* CaAl2C2 (P2/m): WC (remark: without LO-TO splitting) top optical phonon 873 cm⁻¹